Computed values

MgNiW2O8 (P1, No. 1) by r2SCAN+U -> rms displacement of W along the a axis at 298 K 0.055 Å, square root of the b-axis mean-square displacement of W at 298 K 0.059 Å, root mean square atomic displacement (W, ∥ c, 298 K) 0.060 Å, rms displacement of O along the a axis at 298 K 0.076 Å, square root of the b-axis mean-square displacement of O at 298 K 0.078 Å, root mean square atomic displacement (O, ∥ c, 298 K) 0.080 Å
Ba4Rh3Cu (Pmm2, No. 25) by r2SCAN -> magnon band width 508 meV
Ca2Ni3IrGa4 (P-4m2, No. 115) by r2SCAN -> abs(CQ) for Ir 307 MHz, highest nuclear quadrupole resonance frequency of iridium 154 MHz
Y2Ir2Zn3 (C2/m, No. 12), 193Ir Mössbauer parameters by r2SCAN -> quadrupole splitting (QS) at the Ir site 4.25 mm/s, principal EFG component Vzz at the Ir site 25.1 ×10²¹ V/m², ηQ(Ir) 0.79
SrCl2·6H2O (P321) by r2SCAN+rVV10 -> single-axis rms displacement u_rms (Sr, 0 K) 0.046 Å, single-axis rms displacement u_rms (O, 0 K) 0.078 Å, single-axis rms displacement u_rms (H, 0 K) 0.154 Å, single-axis rms displacement u_rms (Cl, 0 K) 0.068 Å
margarosanite (Ca2PbSi3O9) by r2SCAN -> polaron mass for electrons 4.6 mₑ
SrAuAl2 (Cmcm, No. 63), 197Au Mössbauer parameters by r2SCAN -> quadrupole splitting (QS) at the Au site 2.16 mm/s, principal EFG component Vzz at the Au site 18.6 ×10²¹ V/m², ηQ(Au) 0.78
BaAl2Ge2O8 (C2/c), Sb on Ge's site, site 8f at 0.08 0.37 0.52, in the growth that favours it most by r2SCAN with HSE06 band edges -> defect formation energy of the +1 charge state for EF at the valence band edge -1.76 eV, defect formation energy of the 0 charge state for EF at the valence band edge 1.93 eV, defect formation energy of the -1 charge state for EF at the valence band edge 6.05 eV